* C2H2 adsorbed on Rh(111) already carrying 15.9 Si adatoms per square nanometre, simulation cell of 1.01 nm² in the surface plane: rev-vdW-DF2 (remark: this method missed its lab check on clean surfaces) adsorbate binding energy (negative = attractive) -2.05 eV, change in adsorption energy relative to the clean surface (positive = weaker binding) 0.80 eV
* Al(CH3)3 on Al-terminated RuAl(100) with 16.7 F atoms per nm² preadsorbed, simulation cell of 1.07 nm² in the surface plane: r2SCAN+rVV10//rev-vdW-DF2 (remark: the same calculation in rev-vdW-DF2 missed its lab check on clean surfaces; the surface itself rearranges; an adsorbed state may be short-lived) adsorbate binding energy (negative = attractive) -0.45 eV